## amorphous Ga53Zn33W14 oxide
r²SCAN+rVV10 results
remark: a learned potential made the glass; this method failed its lab check; its conductivities tend to be low
harmonic (Allen-Feldman) thermal conductivity at 600 K: 0.806 W/mK

## amorphous Si69Ge31 oxide
r²SCAN+rVV10 results
remark: a learned potential made the glass; this method failed its lab check; its conductivities tend to be low
harmonic (Allen-Feldman) thermal conductivity at 100 K: 0.422 W/mK
harmonic (Allen-Feldman) thermal conductivity at 150 K: 0.556 W/mK
harmonic (Allen-Feldman) thermal conductivity at 200 K: 0.642 W/mK
harmonic (Allen-Feldman) thermal conductivity at 250 K: 0.702 W/mK
harmonic (Allen-Feldman) thermal conductivity at 400 K: 0.809 W/mK
harmonic (Allen-Feldman) thermal conductivity at 500 K: 0.848 W/mK

## a-In₀.₄₈Ga₀.₂₈Zn₀.₂₄O₁.₃₈
r²SCAN+rVV10 results
remark: a learned potential made the glass; this method failed its lab check; its conductivities tend to be low
harmonic (Allen-Feldman) thermal conductivity at 100 K: 0.451 W/mK
harmonic (Allen-Feldman) thermal conductivity at 150 K: 0.586 W/mK
harmonic (Allen-Feldman) thermal conductivity at 200 K: 0.678 W/mK
harmonic (Allen-Feldman) thermal conductivity at 250 K: 0.741 W/mK
harmonic (Allen-Feldman) thermal conductivity at 400 K: 0.836 W/mK
harmonic (Allen-Feldman) thermal conductivity at 500 K: 0.864 W/mK

## a-SnO₂-In₂O₃-GeO₂ (21.2 mol% In₂O₃ and 19.4 mol% GeO₂, balance SnO₂)
r²SCAN+rVV10 results
remark: a learned potential made the glass; this method failed its lab check; its conductivities tend to be low
harmonic (Allen-Feldman) thermal conductivity at 100 K: 0.436 W/mK
harmonic (Allen-Feldman) thermal conductivity at 150 K: 0.577 W/mK
harmonic (Allen-Feldman) thermal conductivity at 200 K: 0.675 W/mK
harmonic (Allen-Feldman) thermal conductivity at 250 K: 0.744 W/mK
harmonic (Allen-Feldman) thermal conductivity at 400 K: 0.851 W/mK
harmonic (Allen-Feldman) thermal conductivity at 500 K: 0.884 W/mK